Calculated properties

Calculations on one carbon atom captured by a single vacancy in vanadium (space group Im-3m) (C coordinated by 6 V) with DFT (r2SCAN) (remark: run without spin, though r2SCAN would give the crystal moments) yield a shortest C-V interatomic distance of 1.96 Å, a d(C–nearest occupied ideal V site) of 1.38 Å and a C displacement from the center of the nearest V vacancy of 3.5 Å.

With ωB97M-V//ωB97X-D3(BJ), we obtain for the gas-phase dissociative electron attachment e⁻ + HNMe2 → NHMe⁻ + CH3 (parent molecule: dimethylamine) (remark: not checked against measurements) a thermodynamic threshold energy at 0 K of 3.04 eV.

With PBEsol on rescaled r2SCAN geometries (VASP), we obtain for substitutional Zn solute on the Ga site at a coherent (111) twin boundary in gallium arsenide (space group F-43m) (rotation twin, q = -1, ΔE = E(defect at twin) − E(defect in bulk on the polar fault's lower-energy side)) (remark: not checked against measurements; uncertain by about 0.005 eV from the potential step across the fault) a segregation energy E_seg (negative if favourable) in locally hexagonal stacking, 1.2 Å from the fault centre on the anion-face side of 0.008 eV, a relative energy of the site with local cubic stacking 2.0 Å from the fault midplane on the cation-face side of 0.014 eV and a segregation energy E_seg (negative if favorable) in locally cubic stacking, 4.5 Å from the fault center on the anion-face side of 0.000 eV.

With transition-state theory on rev-vdW-DF2//r2SCAN+rVV10, we obtain for ethanol adsorbed on Cu2O(100) slab with 5.6 bridge-bonded OH per nm² (native Cu oxide model) (10 Pa gas pressure, 1.43 nm² cell) (remark: not checked against measurements) a log10(equilibrium coverage) of the molecularly adsorbed species at 250 °C, as a fraction of sites and with reactions neglected of -6.6.